Computed values

alpha-quartz SiO₂, Os_{Si} defect, charge +1, spin 1/2, about C2 symmetry, nucleus: Os with 4 O at 1.80 to 1.83 Å, part of the defect and with the most spin
functional: DD-PBE0 on HSE06 geometries
remark: transition-metal guests' couplings missed their lab check; much of the isotropic part may be the PAW potential's error; the PAW potential made test molecules' isotropic parts too large; the orbital term is left out, and may be large; the isotropic part lacks core polarization
A_iso(¹⁸⁹Os): -590 MHz

amorphous form of InGaZnO₄, O atom (bonded to 1 In, 1 Ga and 1 Zn; 2.57 Å from the defect) at an O vacancy holding two H (charge +2; as one H on metal and a hydroxyl; the missing O was bonded to 2 Ga and 1 Zn; nearest metals Ga at 1.8 Å, Ga at 1.9 Å, Zn at 2.5 Å, Zn at 3.9 Å and Ga at 3.9 Å)
functional: LAK on r2SCAN geometries
remark: such values missed their lab check; a learned potential made the glass
¹⁷O quadrupole coupling C_Q (eQV_zz/h): 4.63 MHz

gas-phase dissociative ionization e⁻ + PO(OMe)2 → P(OMe)2 + O⁺ + 2 e⁻
functional: PBE0-D3(BJ)//ωB97X-D3(BJ)
remark: not checked against measurements
thermochemical threshold at 0 K: 19.16 eV

single Mo atom on Se-deficient freestanding monolayer 1T-PtSe₂, with a closest pair of Se atoms removed from the top and bottom surfaces
functional: rev-vdW-DF2 on r2SCAN+rVV10 geometries
remark: the same calculation in r2SCAN+rVV10 missed its lab check; may not be converged
E_TS − E_free atom for penetration through the sheet: -4.50 eV
energy change from an adatom on the pristine sheet to the transition state for crossing the sheet: -2.61 eV

zinc blende SiGe [F-43m], Y_{Si} defect, chemically ordered alloy, total spin moment of 0 μ_B in the +1 charge state and 1 μ_B in the 0 charge state
functional: r2SCAN + one-dimensional multiphonon theory with HSE06 coupling
remark: one vibration describes it poorly; such values missed their lab check badly, and real capture can be far faster
hole trapping cross-section at 300 K, direct multiphonon mechanism, trap charge 0 before capture: 5.6e-16 cm²

ScFeB₄ [Pbam], crystal structure from r2SCAN, cell edges c, a, b in order of increasing length
functional: DFT-r2SCAN
G/A (ballistic) across (001): 0.286 ×10¹⁵ S/m²
G/A (ballistic) across (100): 0.307 ×10¹⁵ S/m²
G/A (ballistic) across (010): 0.328 ×10¹⁵ S/m²
G/A (ballistic) across (110): 0.311 ×10¹⁵ S/m²
G/A (ballistic) across (101): 0.297 ×10¹⁵ S/m²
G/A (ballistic) across (011): 0.290 ×10¹⁵ S/m²

polar orthorhombic (Pca21) ZrO2 with In on 3.12% of the cation sites and Ta on 3.12% of the cation sites, stress-free, one quasi-random Zr30InTaO64 cell
functional: r2SCAN+rVV10
effective number of nearest neighbors of In: 6.6
mean bond distance of In to its bonded neighbours: 2.201 angstrom
effective number of nearest neighbors of Zr: 6.7
mean bond distance of Zr to its bonded neighbours: 2.146 angstrom
effective number of nearest neighbors of Ta: 6.6
mean bond distance of Ta to its bonded neighbours: 2.045 angstrom

bulk solid phase of InF₃ [R-3c], etch reaction InF3(s) + 3 HNMe2(g) → In(NMe2)3(g) + 3 HF(g)
functional: r2SCAN+rVV10
ΔE_rxn per atom removed (overall reaction): 5.47 eV